Simulation summary

orthorhombic Pd2PtAg (space group Cmmm) was studied in DFT-r2SCAN, where its C11 equals 259 GPa, its C12 equals 170 GPa, its C13 equals 113 GPa, its C22 equals 231 GPa, its C23 equals 153 GPa and its C33 equals 305 GPa.
Within DFT-r2SCAN, orthorhombic YMgInS4 (space group Imma) is found to have a C11 of 111 GPa, a C12 of 39.6 GPa, a C13 of 60.4 GPa, a C22 of 121 GPa, a C23 of 56.3 GPa and a C33 of 92.0 GPa.